DFT results

Calculations on TiNbN2 (space group C2) with GGA-PBE (remark: doubtful: it includes the strain energy of another functional's geometry) yield an energy of formation of -1.4 eV per atom. Calculations on SnMo6S8 Chevrel phase (-1.6% uniaxial deformation along [0001]) with GGA-PBEsol yield a mean transverse strain of 0.607 %. With DFT-LDA, we obtain for NiCo3Si4 (space group R3) (ε_biax = +2% in the (11-20) plane) a density of states within about 0.2 eV of the Fermi level of 0.403 states/eV per atom, an energy relative to the unstrained cell of 10.90 meV/atom and a mean in-plane stress, positive in tension of 8.072 GPa. With MACE-MPA-0 (machine-learned potential), we obtain for Al2GaInP4 (space group R3m) (ε_biax = +1.5% in the (10-10) plane) an energy relative to the unstrained cell of 4.848 meV/atom and a mean in-plane stress, positive in tension of 2.312 GPa. With HSE06 hybrid DFT, we obtain for Cu3AsS4 (space group Pmn2_1) (ε_biax = +1.5% in the (001) plane) a calculated band gap of 0.6 eV. In the lab, unstrained Cu3AsS4 (enargite, Pmn21) shows a band gap of 1.28 eV. With PET-MAD-S 1.6 (machine-learned potential), we obtain for In4Te3S (space group Cmmm) (-0.8% biaxial strain in the (001) plane) an energy relative to the unstrained cell of 0.692 meV/atom and a mean in-plane stress, positive in tension of -0.433 GPa. Calculations on CuI (space group Fm-3m) with PBE+D3(BJ) yield a mean Fermi velocity of 3.947 10⁵ m/s and an energy relative to the P-3m1 structure of 164.2 meV/atom. Calculations on SnNbPb2O6 (space group Pmm2) with GGA-PBEsol yield a volume of 14 Å³ per atom. Calculations on RuBiO3 (space group P4mm) with rev-vdW-DF2 yield a density of states within about 0.2 eV of the Fermi level of 0.509 states/eV per atom. With GGA-PBEsol, we obtain for wurtzite ZnS (space group P63mc) (-2.4% biaxial strain in the (0001) plane, other dimensions held) a lowest optical phonon at the zone centre (negative if imaginary) of 65.05 cm⁻¹ and a mean electronic relative permittivity of 6.011. Experiment gives unstrained ZnS (phase not stated) an electronic permittivity of 5.13. With GGA-PBEsol, we obtain for Na6SiSe (space group P-6m2) a density of 1.942 g/cm³, a mean distance to the nearest neighbour of 2.922 Å, a lattice constant a of 5.139 Å, a lattice constant c of 9.159 Å and a mean distance from the Si site to its 11 nearest neighbours of 3.136 Å. Calculations on PdO2 (space group I41/amd) with GGA-PBE yield a volume of 13 Å³ per atom.